Simulation summary

## Zr2TiCu3 (P4/mmm, tetragonal)
hybrid DFT (HSE06) results
formation energy from the elements: -0.08 eV/atom

## ordered Cs0.5Rb1.5S (P-4m2, tetragonal)
SevenNet-0 (machine-learned potential) results
formation energy from the elements: -1.02 eV/atom